## tetragonal CoIr2Ni13 (P4/mmm, No. 123)
r2SCAN meta-GGA results
volume: 11.2 Å³ per atom